DFT results

Crystal & Space group & Case & Method & Remark & Result \\
\hline
HfO2 in the monoclinic P21/c phase, Al substituting on 3.12% of cation sites and H on 1.56% of anion sites & - & no applied stress, one SQS realization with cell contents Hf31AlO63H & r2SCAN+rVV10 & - & mean Born effective charge of Al 3.37 e; mean Born effective charge of Hf 5.11 e; mean Born effective charge of O -2.55 e; mean Born effective charge of H -0.89 e \\
TaKO3 & Pm-3m & mode I cleavage on (100), cubic perovskite, stepped cleavage in a 5.64 × 5.64 Å surface cell & r2SCAN meta-GGA & not checked against measurements; may depend on the slab's thickness & relaxed work of separation (both faces together, for the lowest structure found in r2SCAN) 2.41 J/m² \\